Q: What does HSEsol give for TiLaAs [P4/nmm, no. 129]?
A: The N(E) within ~0.2 eV of EF is 0.584 states/eV per atom.

Task: estimate the HSE06 hybrid DFT result for CuVTi2 [P4_2/mmc, no. 131].
Answer: average volume per atom 14 A^3/atom

Task: estimate the r2SCAN meta-GGA result for CaLaAg2As2 [P-3m1] (on the lattice of CaLaPd2As2).
Answer: electrical resistivity at 300 K 91 μΩ·cm

Task: estimate the DFT (PBEsol) result for Al2Se5 [I4/m, no. 87] (-0.5% biaxial strain in the (001) plane).
Answer: static dielectric constant ε0 20

Task: estimate the HSE06 hybrid DFT result for Sc2CSb [P6_3/mmc, no. 194].
Answer: N(E) within ~0.2 eV of EF 0.236 states/eV per atom

Task: estimate the r2SCAN meta-GGA result for CdMgSe2 [P-4m2, no. 115] (+1.5% biaxial strain in the (100) plane) (remark: without LO-TO splitting).
Answer: highest optical phonon frequency at Γ 312 cm-1

Task: estimate the DFT-LDA result for Y2Se2Te [Immm, no. 71].
Answer: bulk elastic modulus 46 GPa

Q: What does MS1 give for Cu4PtMg [F-43m, no. 216]?
A: The E_f is -0.2 eV per atom.